DFT results

CH-covered Si-terminated NiSi2(111), 1.15 nm² of surface per periodic cell
functional: rev-vdW-DF2
remark: the surface itself rearranges; may be far too high, as forms that rebuild the surface were set aside
WF at 7.8 per nm²: 4.13 eV
mean atoms-in-molecules (Bader) net charge per adsorbate at 7.8 per square nanometre: -1.56 e

pristine InP(110), reacted O3 (split into 3 × O (on In and P)), at a coverage of 0.68/nm²
functional: r2SCAN on r2SCAN+rVV10 geometries
remark: other products may be lower
vacuum level (VL) shift due to the adsorbate, referenced to the adsorbate-free surface: 0.01 eV